{"compound": "MgNa2SiSe4", "space_group": "I-42m, tetragonal", "method": "PBEsol", "electron effective mass m* [mₑ]": 0.24}
{"compound": "4H-ZnS", "method": "r2SCAN", "electron effective mass m* [mₑ]": 0.20, "experiment": "ZnS (phase not stated): electron mass = 0.28 m_e (at Γ)"}
{"compound": "intermetallic RhCo3Ni2", "space_group": "Amm2, orthorhombic", "system": "+2.4% biaxial strain in the (001) plane", "method": "optB88-vdW", "net magnetic moment μ [μ_B/atom]": 1.2}
{"compound": "La2Pd4P3", "space_group": "I-4m2", "method": "HISS+SOC", "calculated bandgap [eV]": 0.0}
{"compound": "intermetallic HfGa12", "space_group": "Fm-3m, cubic", "method": "PET-OMAD-S (machine-learned potential)", "min. optical phonon freq. at Γ (imag. as negative) [cm⁻¹]": -85.48}
{"compound": "intermetallic CsKInBi", "space_group": "R3m, rhombohedral", "method": "HSE12", "electron effective mass m* [mₑ]": 0.41}
{"compound": "lithium barium bismuth antimonide Li2Ba2BiSb", "space_group": "Imma, orthorhombic", "system": "+1% biaxial strain in the (001) plane", "method": "evGW@r2SCAN", "calculated bandgap [eV]": 0.9}
{"compound": "Lu3CuGeS7", "space_group": "P6_3, hexagonal", "system": "at 7.5 GPa", "method": "HSE06", "cell length a [Å]": 9.476, "lattice parameter c [Å]": 5.553, "ρ_calc [g/cm^3]": 6.811, "average nearest-neighbour interatomic distance [Å]": 2.306, "minimum first-shell distance around S [Å]": 2.146, "first-shell S bond distance (max.) [Å]": 2.212}
{"compound": "H8Ni3P2O12", "space_group": "P2_1/c, monoclinic", "method": "PBEsol", "enthalpy of formation [eV/atom]": -1.4}
{"compound": "gamma′-Ni3Al", "system": "-2% biaxial strain in the (001) plane", "method": "AM05", "calculated bandgap [eV]": 0.0, "experiment": "unstrained Ni3Al (Cu3Au type, Pm-3m): band gap = 0 eV (a metal, no gap)"}
{"compound": "zinc telluride ZnTe", "space_group": "P6_422, hexagonal", "system": "-3.6% biaxial strain in the (11-20) plane, other dimensions held", "method": "M05", "calculated direct gap Eg,dir [eV]": 2.190, "experiment": "unstrained ZnTe (F-43m): band gap = 2.26 eV (bulk)"}
{"compound": "intermetallic CsGa6", "space_group": "Pm-3m, cubic", "method": "HSE06", "near-Fermi-level density of states (DOS, window half-width ≈ 0.2 eV) [states/eV per atom]": 0.340}